Calculated properties

* Sr2PbGe2 (Cmmm), (100) surface, 4.0 Å film: v2-sregTM (remark: doubtful) DOS within ~0.2 eV of E$_F$ 0.872 states/eV per atom
* Heusler Co$_2$FeGa, Al$_{\mathrm{Fe}}$, 1 in 8: r2SCAN unit cell dimension a 5.673 Å, mean distance between the dopant and its 8 nearest neighbours 2.475 Å, ΔV$_{atom}$/V$_{atom}$ 0.099 %
* GeInPd$_4$Pt (P4/mmm), Ag$_{\mathrm{Pt}}$, 1 in 4: PET-OMat-S (machine-learned potential) substitution energy 0.21 eV
* AlFe$_4$Ga$_3$Ir$_4$Mn$_4$ (P-43m): PBEsol compression modulus 192 GPa
* BaN$_4$WZr (P2$_1$/m), (100) surface plane, 10.9 Å film: HSE06 mean distance to the closest neighbouring atom 1.979 Å, film thickness measured between the outermost atomic centers 10.19 Å, min. internuclear distance 1.799 Å
* Cr3Si-type NiV$_3$, Bi$_{\mathrm{V}}$, 1 in 24: HSE06 DOS within ~0.4 eV of E$_F$ 0.790 states/eV per atom
* Al$_5$PtRh$_4$ (P4/mmm), Va$_{\mathrm{Al}}^{0}$ (site 3 of 3), 40-atom cell: rev-vdW-DF2 DOS within ~0.4 eV of E$_F$ 0.296 states/eV per atom
* Al$_2$Ga$_4$P$_3$Sb$_3$ (Pm), Zn$_{\mathrm{Ga}}$ (next to 1 P and 3 Sb), 1 in 8: r2SCAN unit cell dimension a 7.110 Å, lattice constant b 4.043 Å, c-axis lattice parameter 10.16 Å, mean distance between the dopant and its 4 nearest neighbours 2.514 Å, ΔV$_{atom}$/V$_{atom}$ -0.793 %
* CuHfInNi (F-43m), Sc$_{\mathrm{Hf}}$, 1 in 8: PBEsol substitution energy -0.27 eV
* GaAl3As3Sb (P3m1): PBEsol lowest zone-centre optic mode frequency (negative when imaginary) 42.21 cm^-1
* LiTlCl4 (C2/m), sheet, 3 layers: r²SCAN+D4 energy of cleavage 0.15 J m⁻²
* AgNi$_2$Si (P4/mmm), (110) surface plane, 9.7 Å film: r2SCAN surface energy 1.40 J m⁻²
* CaIn$_2$LaNi$_4$ (Pmm2), La$_{\mathrm{In}}^{0}$ (site 1 of 2), 32-atom cell: PBEsol DOS within ~0.4 eV of E$_F$ 0.736 states/eV per atom
* AgAuSb$_2$Sn$_2$ (P-4m2): r2SCAN formation energy referenced to the F-43m phases of AgSnSb and AuSnSb 0.089 meV atom⁻¹
* Pd$_2$TiZn (I4/mmm), Cd$_{\mathrm{Zn}}$, 20% Cd: r2SCAN (remark: doubtful: the average over energy may be far from the value at the Fermi level itself, and can even change the other way) DOS within ~0.4 eV of E$_F$ 0.730 states/eV per atom
* C$_2$NbTa (I4$_1$/amd), (001) surface plane, 6.7 Å film: PBEsol surface energy 1.77 J m⁻²
* Ba$_3$KNb$_4$O$_{12}$ (P4/mmm): HSEsol DOS within ~0.4 eV of E$_F$ 0.197 states/eV per atom
* Mo$_3$Ti (Cmmm), (010) surface plane, 9.0 Å film: LDA vacuum work function 4.99 eV
* WMoS2Se2 (Pmn21), Sc substituting for W, 1 in 4: optB88-vdW (remark: doubtful: it includes the strain energy of another functional's geometry) substitution energy -0.66 eV
* Al$_5$As$_3$InP$_3$ (P3m1), In$_{\mathrm{Al}}^{0}$ (site 3 of 5), 36-atom cell: r2SCAN mean radial displacement of the defect's first coordination shell (positive outward) 0.108 Å, maximum host-atom displacement 0.135 Å
* AlLuSi (Cmcm), Lu$_{\mathrm{Al}}^{0}$, 36-atom cell: r2SCAN mean radial displacement of the defect's first coordination shell (positive outward) 0.058 Å, maximum host-atom displacement 0.070 Å
* O$_2$Sc$_5$ (P-1), Va$_{\mathrm{Sc}}^{0}$ (site 3 of 3), 28-atom cell: PBEsol DOS within ~0.4 eV of E$_F$ 1.062 states/eV per atom
* In2Al3GaP3As3 (P1): PBEsol formation energy referenced to the P1 phases of In$_2$Ga$_4$P$_3$As$_3$ and In$_2$Al$_4$P$_3$As$_3$ 4.159 meV atom⁻¹
* FeNi$_3$ (P4/nmm), (100) surface plane, 4.9 Å film: r2SCAN magnetic moment 1.32 μB/atom
* Pd$_2$Pt$_8$Rh (C2/m), (100) surface plane, 13.6 Å film: MVS DOS within ~0.2 eV of E$_F$ 1.606 states/eV per atom
* Co$_4$Ni (Immm), (010) surface plane, 7.0 Å film: HSE12s (remark: doubtful: the cells may be in different spin or electronic states, so their differences needn't come from the stated change) magnetic moment 1.81 μB/atom
* GaHf$_2$N (R3m): vdW-DF2 DOS within ~0.4 eV of E$_F$ 0.348 states/eV per atom
* Mn$_2$NiPt$_6$ (Fmmm), (001) surface plane, 17.4 Å film: r2SCAN (remark: not the ground state) magnetic moment 1.12 μB/atom
* Br$_2$HTl, (100)-oriented slab, about 7 Å thick (on the ordered crystal's own axes), with I for the outermost Br: LDA electron affinity 3.60 eV
* CaIrGaAl (C2/m): PBEsol enthalpy of formation -0.64 eV per atom
* L12 Fe3Pt (Pm-3m), Sb substituting for Pt, 1 in 8: PBEsol DOS within ~0.4 eV of E$_F$ 1.227 states/eV per atom, spin polarization near E$_F$ -22.72 %, largest atomic spin magnetic moment 2.547 μ_B
* B$_2$Ba$_2$CdO$_6$ (C2/m), (100) surface plane, 4.2 Å film: mBEEF electron affinity 1.58 eV